Simulation summary

We ran LDA on a Cd-on-Al substitution (CdAl) (site 2 of 2) in In₃Al₂PAs₄ [Cm] (1 in 6) and found that its computed largest spacing between adjacent energy levels near the Fermi level is 0.287 eV and its computed gap between the highest occupied and lowest unoccupied levels is 0.000 eV. When the (101) face of copper oxide CuO [P4₂/mmc] (7.7 Å film) is calculated with PBE, the average distance from each atom to its closest neighbor is 1.880 Å, the separation of the film's two opposite outermost atomic planes is 6.214 Å and the shortest interatomic contact is 1.843 Å. We ran HSE06 on the (11-20) surface of In2GaAsSb2 [P3m1] (9.0 Å film) and found that its E_vac − E_VBM is 5.10 eV. When a neutral Ge interstitial in SnGe2O6 [C2] (36-atom cell, from the pure elements) is calculated with r2SCAN, the formation enthalpy is 1.84 eV.